Calculated properties

formula; case; theory; remark; E_B(Al 2p3/2) (adsorbate-free surface E_vac = 0, calibrated to one experimental line) [eV]
a-Al2O3 (7.2 F/nm²); "surface Al atom (bonded to F and 4 O, and to O of the adsorbate; 1.7 Å below the adsorbate-free surface's top heavy atom) beside intact adsorbed EtOH, surface coverage 0.90 nm⁻²"; r²SCAN ΔSCF on r²SCAN+rVV10 geometries; "its lab check passed, but had no case like this; one small patch, and a learned potential made the glass; the surface is metastable, as it has a lower form; its calibration, in a metal, may not carry over"; 81.89